First-principles data

[transition-state theory on r2SCAN+rVV10] bare (0001) face of ruthenium, (1-ethyl-1,4-cyclohexadiene)(ethylbenzene)ruthenium adsorbed on a full inhibitor layer of ethanol (bound by EtOH → C2H5O* + ½ H2; 5.7 per nm²), 1.57 nm² cell, gas at 10 Pa (remark: not checked against measurements; with estimated vibrations): log10 θeq of the intact molecule at 250 °C, neglecting reactions = -8.8
[transition-state theory on optB88-vdW//r2SCAN+rVV10] methylated a-SiO2 (SiOCH model) with 2.8 Si-CH3 and 1.4 OH per nm², 1-hexene adsorbed, 1.45 nm² cell, gas at 10 Pa (remark: not checked against measurements; one patch of a glass that a learned potential made; the slab may have a lower form): log10 θeq of the intact molecule at 250 °C, neglecting reactions = -5.5
[transition-state theory on ωB97M-V//r2SCAN+rVV10] a-Si3N4 with 4.3 NH2/nm² and 4.3 NH/nm², (cyclopentadienyl)trimethoxohafnium adsorbed on a full inhibitor layer of acetylacetone (enol) (bound by Hacac + NH2* → C5H7O2* + NH3; 3.4 per nm²), less one molecule per cell,, 1.16 nm² cell, gas at 10 Pa (remark: not checked against measurements; one patch of a glass that a learned potential made; the slab has a lower form; with estimated vibrations): log10 θeq of the intact molecule at 250 °C, neglecting reactions = -11.1
[transition-state theory on optB88-vdW//r2SCAN+rVV10] bare (110) face of tungsten, HfI4 adsorbed on a full inhibitor layer of butanal (bound by butanal → C4H7O* + ½ H2; 4.0 per nm²), less one molecule per cell,, 1.48 nm² cell, gas at 10 Pa (remark: not checked against measurements; with estimated vibrations): log10 θeq of the intact molecule at 250 °C, neglecting reactions = 0.0